r²SCAN run on low-density a-InGaZnO₄ model with ρ = 5.53 g·cm⁻³, In atom (bonded to 5 O and 1 H; to 6 O without the defect; 2.20 Å from the defect) at an O vacancy holding two H (charge +2; as one H on metal and a hydroxyl; the missing O was bonded to 1 In and 2 Ga; nearest metals Ga at 1.7 Å, In at 2.2 Å, Ga at 2.5 Å, Zn at 3.0 Å and Ga at 3.5 Å) (remark: not checked against measurements; a learned potential made the glass; without the cell's charged background, about 0.2 eV higher per unit of positive charge; with the core hole its sign may differ) finished: initial-state contribution to the In 1s binding energy shift from the average over In atoms in the defect-free film = 0.73 eV, In 1s binding energy shift in the initial-state approximation, relative to the same atom without the defect = 0.78 eV